Calculations on gaseous Si(OMe)3(OAc) (name: (acetato)trimethoxysilane) with binary-encounter-Bethe (BEB) theory on Hartree-Fock orbitals with an ωB97M-V threshold (remark: this method missed its lab check) yield a total electron-impact ionization cross section at the peak of 21.5 Å².
With optB88-vdW on rev-vdW-DF2 geometries, we obtain for an ordered monolayer of the sulfonic acid C18H38O3S (R-SO3H → RSO3* + H*, R = octadecyl, H* on a surface anion) on bare MgO(100) (4.55 molecules per nm², 2 per cell) (remark: this kind of calculation missed its lab check; such changes were mostly too negative) a work function change upon coating (vacuum level shift, no band bending) of 1.30 eV.
Calculations on the aqueous cleavage of the Ge-O bond of Ge(OH)-OGeOH (a cluster model of GeO) by HF2⁻ (3 further explicit waters, etchant at 1 mol/L, associative path) with PBE0-D3(BJ)/SMD//B3LYP-D4 (remark: this method missed its lab check; the change with temperature is unreliable) yield a log10 of the reaction rate per bond in 1/s from the Eyring equation at 80 °C with 1 M etchant of 4.8.
Calculations on the elementary step Ni(CO)4* → Ni(CO)3* + CO* on NiAl(110) with mixed Al/Ni termination with rev-vdW-DF2 (remark: this method missed its lab check; no saddle was found on the path) yield an E_max(proposed path) − E(adsorbed reactant) of 0.00 eV and an E_max of the proposed path vs. gas-phase reactant of -1.73 eV.